First-principles data

Os(0001) on YVO4(110) (zircon structure) by r2SCAN+rVV10 (remark: this method failed a lab check: a work of adhesion's change between two substrates) -> work of separation (WoS) 1.21 J/m2, work of adhesion (limited to the metal's work of cohesion) 1.21 J/m2, contact angle θ 132 deg
Fe(110) deposited on TiN(001) by r2SCAN+rVV10 -> work of separation (WoS) 2.73 J/m2, work of adhesion (limited to the metal's work of cohesion) 2.73 J/m2, contact angle θ 92 deg, vertical distance across the interface 2.09 Å